Calculated properties

TiNbAu in P4/nmm
functional: DFT (PBEsol)
density of states within about 0.2 eV of the Fermi level: 0.920 states/eV per atom
shear modulus (Hill average): 56.63 GPa
Young's modulus (Hill average): 152.6 GPa
elastic constant C11: 226.9 GPa
elastic constant C12: 128.4 GPa
elastic constant C13: 136.5 GPa

Ti$_{2}$N in P$\bar{3}$m1, +2.4% shear strain between [11-20] and [1-100]
functional: MACE-MPA-0 (machine-learned potential)
remark: without LO-TO splitting
highest zone-center phonon frequency: 504 cm⁻¹

Cr$_{3}$N in P$\bar{6}$m2
functional: PBEsol+SOC
density of states within about 0.2 eV of the Fermi level: 1.370 states/eV per atom
largest spin moment on one atom: 0.234 μB
largest orbital moment on one atom, in size: 0.005 μB

BeZn3S4 in P-43m
functional: BEEF-vdW
formation energy: -0.91 eV per atom